Simulation summary

PBE run on Fe₂TeS₃ in Pm (remark: doubtful: it includes the strain energy of another functional's geometry) finished: heat of formation = -0.34 eV atom⁻¹
PBEsol run on intermetallic ZrGa₃ (100) surface in I4/mmm, d_slab = 3.9 Å finished: surface energy σ = 1.66 J/m²
rev-vdW-DF2 run on LaAsI6 in R3 (remark: doubtful: it includes the strain energy of another functional's geometry) finished: alloy formation enthalpy from the R-3 parent compounds LaI₃ and AsI₃ = 17.40 meV atom⁻¹
PBE run on Ge₃C (11-20) surface in P3m1, d_slab = 3.6 Å finished: work function φ = 4.27 eV
PBE+D4 run on rock-salt BaO finished: calculated largest gap near E_F = 2.045 eV, calculated energy separation between the highest filled and lowest empty states = 2.045 eV; vs experiment: band gap 4.2 eV (single crystal)
PBEsol run on GaAl₃As₂SbP in Pm (remark: doubtful) finished: direction-averaged optical dielectric constant = 11.06, zero-frequency electronic refractive index (directional average) = 3.326
PBEsol run on CoF₂ (cobalt fluoride) in P4₂/mnm, neutral vacant cobalt site (Va_Co), calculated in a cell of 24 atoms finished: mean radial displacement of the defect's first coordination shell (positive outward) = 0.171 Å, max. displacement of host atoms = 0.223 Å
r2SCAN+rVV10 run on AlSb in F-43m, (110) surface, 13.1 Å film finished: EA = 4.26 eV; vs experiment: electron affinity 3.65 eV (single crystal, (110) face, photoelectric threshold minus gap)
LDA run on delta-AuSn in P6₃/mmc finished: unit-cell parameter a = 4.300 Å, c = 5.506 Å; vs experiment: a = 4.328 Å (NiAs type)
PET-OMAD-S+D3(BJ) (machine-learned potential) run on BiPTa₂O₄S₄ in Cm, 2D sheet, 1-layer finished: cleavage energy E_cl = 0.55 J/m²
r2SCAN+rVV10 run on 1T-HfS₂ in P-3m1, 2D sheet, 4 layers thick finished: EA = 5.18 eV
PET-OMat-S (machine-learned potential) run on BiSb₃Se₂Te₄ (010) surface in Cm, d_slab = 4.2 Å finished: surface energy σ = 0.14 J/m²
PBEsol run on Sr2PrSbO6 in Fm-3m finished: largest single-site spin moment (m_max) = 1.784 Bohr magnetons
rigid-ion Morse (force field) run on Ca₄Ti₂SiGeO₁₂ in I4/mmm finished: bulk modulus B = 197 GPa
r²SCAN run on Ga₃Al₃Sb₅P in Cm (remark: doubtful: it includes the strain energy of another functional's geometry) finished: heat of formation = -0.26 eV atom⁻¹
MEAM (force field) run on intermetallic CoPd in P-6m2 finished: volume per atom = 13.2 Å3/atom
PET-OMat-S (machine-learned potential) run on VCr₃B₃C in Amm2 finished: bulk modulus B = 297 GPa
r2SCAN+D3(BJ) run on BiSbSeTe2 in Pm, As substituting for Te (site 4 of 4), 25% As finished: calculated energy separation between the highest filled and lowest empty states = 0.000 eV
PBEsol run on Cd5ZnP2BiAs in Amm2 finished: crystallographic density D_x = 6.566 g/cm³, mean nearest-neighbour (NN) spacing = 2.523 Å, unit-cell parameter a = 6.751 Å, lattice parameter b = 8.607 Å, c = 8.473 Å, As–neighbour distance averaged over the 6 closest atoms = 2.767 Å
HSE06@PBE run on SiO₂ in Fddd finished: calculated largest gap near E_F = 7.542 eV, calculated energy separation between the highest filled and lowest empty states = 7.542 eV; vs experiment: SiO2 (quartz, P3121): band gap 9.0 eV (approximate)
PBEsol run on zinc-blende GaN in F-43m, Sn substituting for N, 1 in 27 finished: calculated largest gap near E_F = 0.807 eV, calculated energy separation between the highest filled and lowest empty states = 0.000 eV; vs experiment: undoped GaN (cubic, F-43m): band gap 3.3 eV
PBE run on GeBi₂Te₄, antimony atom occupying a tellurium lattice site (Sb_Te) (3-fold site) in a sheet, sublattice concentration 1/16 finished: unit-cell parameter a = 4.356 Å, vertical distance between the top and bottom atoms = 11.14 Å, doped-site bond distance d_avg, averaged over the 3 nearest neighbours = 3.012 Å, per-atom area change ΔA/A_0 = -0.377 %
LDA run on ZrSiN₂F₂, slab cut parallel to the (010) plane, roughly 7 angstroms thick, using the ordered phase's crystallographic axes, outermost fluorine atoms replaced by chlorine finished: ionization energy = 5.97 eV
PET-OMat-S (machine-learned potential) run on GaAl₄P₅ (gallium aluminum phosphide) in I-4, germanium atom occupying a phosphorus lattice site (Ge_P) (next to 4 Al), sublattice concentration 1/15 finished: substitution energy = 2.22 eV
MS2 run on W₂GeSi₃ in Amm2 (remark: doubtful) finished: density of electronic states g(E) within roughly 0.2 eV on either side of the Fermi level = 0.123 states/eV per atom
PBE run on Rb₂PdAgF₆ (rubidium palladium silver fluoride) in I4/mmm finished: density of electronic states g(E) within roughly 0.4 eV on either side of the Fermi level = 0.291 states/eV per atom
HSEsol run on MgScSe₂I in I-4m2, titanium atom occupying a scandium lattice site (Ti_Sc), sublattice concentration 1/5 (remark: doubtful) finished: calculated largest gap near E_F = 2.037 eV
r2SCAN+D3(BJ) run on ZrTiSe₃Te in Pm, 2D sheet, 5 layers thick finished: cleavage energy E_cl = 0.40 J/m²
r2SCAN+D3(BJ) run on Te in C2 finished: unit-cell parameter a = 7.733 Å, lattice parameter b = 4.468 Å, c = 5.937 Å, crystallographic density D_x = 6.198 g/cm³, mean nearest-neighbour (NN) spacing = 2.851 Å, Te–neighbour distance averaged over the 2 closest atoms = 2.851 Å; vs experiment: Te (metallic, P3121): density 6.25 g/cm³ (293 K)
r²SCAN run on 2H-SiC (10-10) surface in P6₃mc, 16.1 Å film with H-terminated surfaces finished: EA = 2.18 eV
LDA run on Cd2NF in R-3m, (11-20) surface, 5.2 Å film finished: work function φ = 4.67 eV
PET-MAD-S 1.6 (machine-learned potential) run on NbMo₂WTe₈ (niobium molybdenum tungsten telluride) in Pm (remark: doubtful: it includes the strain energy of another functional's geometry) finished: alloy formation enthalpy from the Pm parent compounds NbW₃Te₈ and NbMo₃Te₈ = 1.104 meV atom⁻¹